| crystal | space group | system | functional | remark | result |
|---|---|---|---|---|---|
| TlMgGaI₂Br₄ | #5 | - | r²SCAN | without LO-TO splitting | ω_max(Γ) 243 cm^-1 |
| MgSb₂F₈ | #12 | - | r2SCAN+D3(BJ) | doubtful | effective mass of electrons 1.33 mₑ |
| Ir₂CuAl | #99 | - | HSE03 | - | computed bandgap energy 0.00 eV |
| MgCd₅Te₆ | #21 | [010], [001] shear strain component = +3% | HSE06 | - | frequency of the lowest Γ-point optical mode (negative values denote imaginary frequencies) 37.72 cm^-1 |
| Ba₂Sr₂Li₃AgAs₄ | #44 | - | RS-DDH+SOC | - | computed bandgap energy 1.26 eV |
| Sc₂N | #166 | - | HSE06 | - | bulk modulus B_0 109 GPa |
| CuRh3Al4 | Pmmm | - | optB88-vdW | - | density of states within about 0.2 eV of the Fermi energy 0.392 states/eV per atom |
| B₅N₃PAs | #44 | - | PET-OMAD-S (machine-learned potential) | - | elastic Debye temperature θ_D 1066 K |
| LiInSeS | #24 | - | GGA-PBEsol | - | m_h* (harmonic average over directions) 0.600 mₑ; shear modulus (VRH average) 14.95 GPa; E_VRH 39.44 GPa; isotropic Poisson ratio (VRH) 0.319; polycrystalline longitudinal sound velocity 3.739 km/s |
| Ra₂ZrTiO₆ | #225 | - | PET-MAD-S 1.6 (machine-learned potential) | - | cell volume per atom 14.4 Å³/atom |
| Rb₂YScSe₄ | #10 | uniaxially strained by +2.4% along [001], zero transverse strain | GW (G0W0 from PBEsol) | - | computed bandgap energy 3.02 eV |
| MgCd₃SSe₃ | #160 | +2% (0001) biaxial strain, out-of-plane dimension fixed | GGA-PBEsol | - | computed minimum direct energy gap 0.786 eV |
| KMgPCl₆ | #149 | +3.6% (101̄0) biaxial strain, out-of-plane dimension fixed | HSE06 | - | computed minimum direct energy gap 4.218 eV |
| Li2AgAl | F-43m | - | HSE06 | - | computed bandgap energy 0.00 eV |
| Cd₄ZnSe₅ | #119 | - | HSE06 | - | ρ 5.445 g/cc; ⟨d_NN⟩ 2.608 angstrom; lattice constant a 4.269 angstrom; lattice constant c 30.45 angstrom; Se-site bond length averaged over the 4 nearest neighbours 2.623 angstrom |
| Mg₂HgZnTe₂S₂ | #42 | - | GGA-PBEsol | - | bulk modulus B_0 48 GPa |